bare W(110), ordered monolayer of the alkyne C6H10 (R-C≡CH → RCC* + ½ H2, R = butyl) by BEEF-vdW on rev-vdW-DF2 geometries (remark: not checked against measurements; a small difference, which magnifies errors) -> reaction energy ΔEr per molecule inserted into the monolayer (from 3.54 to 4.04 molecules/nm², negative if downhill) -2.5 eV, reaction energy ΔEr per molecule inserted into the monolayer (from 4.04 to 4.72 molecules/nm², negative if downhill) -3.2 eV
pristine α-Al2O3(0001), ordered monolayer of the phosphonic acid C6H7O3P (R-PO(OH)2 → RPO3H* + H*, R = phenyl, H* on a surface anion) by r²SCAN+rVV10 on rev-vdW-DF2 geometries (remark: not checked against measurements; a small difference, which magnifies errors; at one density or more, protons moved, so the layer isn't quite the equation's product; at one density or more, includes a rearrangement of the surface) -> reaction energy ΔEr per molecule inserted into the monolayer (from 2.56 to 3.41 molecules/nm², negative if downhill) -1.8 eV, reaction energy ΔEr per molecule inserted into the monolayer (from 3.41 to 5.11 molecules/nm², negative if downhill) -3.8 eV
amorphous SiO2 surface bearing 4.1 OH groups per nm², inhibitor layer of phenylphosphonic acid (bound by PhPO3H2 + OH* → PC6H6O3* + H2O), 1.45 nm² cell by rev-vdW-DF2//r²SCAN+rVV10 (remark: r2SCAN+rVV10 missed its lab check on layers' densities and losses; one patch of a glass that a learned potential made; the slab has a lower form) -> differential adsorption reaction energy per molecule, 0 → 0.7 molecules/nm² (negative = exothermic) -0.91 eV, differential adsorption reaction energy per molecule, 0.7 → 1.4 molecules/nm² (negative = exothermic) -0.62 eV, differential adsorption reaction energy per molecule, 1.4 → 2.1 molecules/nm² (negative = exothermic) -1.30 eV, differential adsorption reaction energy per molecule, 2.1 → 2.8 molecules/nm² (negative = exothermic) -0.31 eV, differential adsorption reaction energy per molecule, 2.8 → 3.4 molecules/nm² (negative = exothermic) -0.10 eV, differential adsorption reaction energy per molecule, 3.4 → 4.1 molecules/nm² (negative = exothermic) 0.06 eV
pristine (001) facet of monoclinic-phase HfO2, ordered monolayer of the phosphonic acid C6H7O3P (R-PO(OH)2 → RPO3H* + H*, R = phenyl, H* on a surface anion) by rev-vdW-DF2 (remark: not checked against measurements; a small difference, which magnifies errors; at one density or more, includes a rearrangement of the surface; at one density or more, protons moved, so the layer isn't quite the equation's product) -> reaction energy ΔEr per molecule inserted into the monolayer (from 2.53 to 3.79 molecules/nm², negative if downhill) -2.9 eV
bare copper(111), inhibitor layer of imidazole (bound by imidazole → C3H3N2* + ½ H2), 1.48 nm² cell by optB88-vdW//r²SCAN+rVV10 (remark: r2SCAN+rVV10 missed its lab check on layers' densities and losses) -> differential adsorption reaction energy per molecule, 4 → 4.7 molecules/nm² (negative = exothermic) -0.40 eV, differential adsorption reaction energy per molecule, 4.7 → 5.4 molecules/nm² (negative = exothermic) -0.40 eV, differential adsorption reaction energy per molecule, 5.4 → 6.1 molecules/nm² (negative = exothermic) -0.14 eV, differential adsorption reaction energy per molecule, 6.1 → 6.7 molecules/nm² (negative = exothermic) 1.50 eV
bare ruthenium(0001), inhibitor layer of 1,3-dimethylimidazol-2-ylidene (bound by IMe → C5H7N2* + ½ H2), 1.57 nm² cell by RPBE//r²SCAN+rVV10 (remark: r2SCAN+rVV10 missed its lab check on layers' densities and losses; its electronic state is in doubt) -> differential adsorption reaction energy per molecule, 3.8 → 4.4 molecules/nm² (negative = exothermic) 3.35 eV